Calculations on V2RuB2 (space group P4/mbm) with the RPA on formation and cohesion (on r²SCAN's orbitals) yield a formation energy by the RPA of -0.62 eV per atom.